Computed values

otherwise H-terminated Si(110), reaction Si3H8(g) → SiH(SiH3)2* + H* (dissociative adsorption) at two bonded surface atoms (bare Si and bare Si), surface cell area 1.25 nm² | r2SCAN+rVV10 (remark: not checked against measurements) | adsorption energy before reaction (negative if bound): -0.62 eV | reaction energy (from the separated reactants to the product): -2.58 eV